The yttrium-hydrogen pair (Y_Zr–H_i) in ordered Hf0.5Zr0.5O2 (Pc, No. 7) (polar orthorhombic phase, Hf and Zr in alternate (001) planes, charge +1, spin 1/2, about C1 symmetry, nucleus: O with 2 Hf at 2.06 to 2.33 Å, 1 Zr at 2.20 Å and 1 O at 2.34 Å, 2.34 Å from the atom with the most spin) was studied in HSE06 (remark: a lower, rearranged state exists), where its p contribution to the site's PAW-sphere spin magnetisation equals 0.286 electrons.
The recoil ejection of HfF from the surface of amorphous HfO2 with 6.7 OH per nm², then modified (OH replaced by F: 6.7 per nm²) (kick along the outward normal to the group HfF as a whole with ligands that it shared with its neighbours, which has 4 Hf-O, 2 Hf-F and 1 F-Hf bonds to the surface and whose Hf lies 3.49 Å below the highest atom, 1.19 nm² cell at 0 K, one trajectory after a recoil of 25.7 eV, the departing fragment being the kicked atoms with any ligands that hung on them, less any that have broken away) was studied in r2SCAN molecular dynamics (remark: a learned potential made the glass), where its magnetization inside the outgoing fragment's atomic spheres at 98.5 fs equals 0.00 μ_B, its magnetization inside the outgoing fragment's atomic spheres at 118.93 fs equals 0.00 μ_B, its magnetization inside the outgoing fragment's atomic spheres at 139.96 fs equals 0.00 μ_B, its magnetization inside the outgoing fragment's atomic spheres at 161.51 fs equals 0.00 μ_B, its magnetization inside the outgoing fragment's atomic spheres at 185.34 fs equals 0.00 μ_B and its magnetization inside the outgoing fragment's atomic spheres at 208.08 fs equals 0.00 μ_B.
An O atom (bonded to 3 Ga; 3.06 Å from the defect) at an O vacancy (charge 0; the missing O was bonded to 3 Ga; nearest metals Ga at 1.6 Å, Ga at 1.8 Å, Ga at 2.1 Å, Ga at 3.1 Å and Ga at 3.3 Å) in amorphous-phase Ga2O3 was studied in LAK on r2SCAN geometries (remark: such values missed their lab check; a learned potential made the glass), where its C_Q(¹⁷O) equals 4.50 MHz.
Within r2SCAN with semicore states, an O atom (bonded to 1 Ga and 3 Zn at 1.86 to 2.10 Å) in amorphous In-Ga-Zn oxide (In:Ga:Zn = 1:1:4) (defect-free, quenched sample 5) (remark: such values missed their lab check; a learned potential made the glass) is found to have a C_Q(¹⁷O) of 4.22 MHz.
Within r2SCAN+rVV10 on r2SCAN geometries, the recoil ejection of W from the surface of clean W(110) surface after addition of 7.1 F/nm² (outward normal recoil of W (10 W-W, 2 W-F surface bonds, depth 1.55 Å below the top atom), cell area 0.85 nm², 0 K) (remark: the same calculation in r2SCAN missed its lab check on differences between elements' cohesive energies; the free atom's calculated spin isn't the real one's) is found to have a rigid dissociation energy for loss of neutral W (no atoms relaxed) of 10.12 eV.
Within transition-state theory with Eckart tunneling on ωB97M-V//ωB97X-D3(BJ), the exchange reaction TaCl5(g) + GeH4(g) → TaHCl4(g) + GeH3Cl(g) (remark: not checked against measurements) is found to have a log10 k at 100 °C (high-pressure limit, k in cm³ molecule⁻¹ s⁻¹) of -25.7, a log10 k at 200 °C (high-pressure limit, k in cm³ molecule⁻¹ s⁻¹) of -23.0, a log10 k at 300 °C (high-pressure limit, k in cm³ molecule⁻¹ s⁻¹) of -21.2 and a log10 k at 400 °C (high-pressure limit, k in cm³ molecule⁻¹ s⁻¹) of -19.9.
bulk AlAs (F-43m) in which Ge substitutes for 6.25% of the As (N_Ge = 1.4×10²¹ cm⁻³) (neutral dopants in a periodic supercell, undoped r2SCAN lattice parameters, without SOC) was studied in LAK on r2SCAN geometries (remark: not checked against measurements), where its valence band maximum relative to the Fermi level equals 0.175 eV and its CBM position above EF equals 2.121 eV.
Within RPBE//r2SCAN+rVV10, the reaction O(surface) + H2S(g) → S(surface) + H2O(g) on initially bare rutile TiO2(110), after replacing 5.2 O per nm² by S (in-plane supercell area: 1.15 nm2) (remark: not checked against measurements; sensitive to the slab's thickness) is found to have an average reaction energy from zero to this coverage of 0.86 eV and a mean ΔE_rxn from 3.5 nm⁻² up to this coverage of 0.98 eV.
Within HSE06, an O vacancy (charge +1; the missing O was bonded to 4 In; nearest metals In at 2.0 Å, In at 2.3 Å, In at 2.4 Å, In at 2.8 Å and Zn at 3.7 Å) in amorphous In-Zn-O with In:Zn = 2:1 (remark: not checked against measurements; a learned potential made the glass; the structure isn't a minimum in HSE06; it may ionize in a larger cell) is found to have an energy above the average of the two neighbouring charge states (positive values indicate a form that is never stable) of 0.64 eV.
Within DD-PBE0 on HSE06 geometries, substitutional manganese on the silicon site (Mn_Si) in zinc-blende Si0.5Ge0.5 (an ordered alloy, charge -2, spin 5/2, about Td symmetry, nucleus: Mn with 4 Ge at 2.46 Å, part of the defect and with the most spin) (remark: not checked against measurements) is found to have a ⁵⁵Mn quadrupole coupling constant CQ of 0.00 MHz.
Within r2SCAN, N at a vacancy of Pt near Pt on Al's site in Pt2Al3 intermetallic (P-3m1, No. 164) (replacing a single Al atom at Wyckoff position 2d) is found to have a distance of the N defect from the nearest ideal Pt lattice position of 1.38 Å.
Within RPBE//r2SCAN+rVV10, the reaction Co(N2H4)* + 2 Cl* → CoCl2(N2H4)(g) at the added Co atom (originally bonded to 4 Cl) on (10-14) CoCl2 with one additional CoCl2 unit (in-plane supercell area: 1.49 nm2) (remark: not checked against measurements; its electronic state is in doubt) is found to have an etch product desorption energy of 0.68 eV.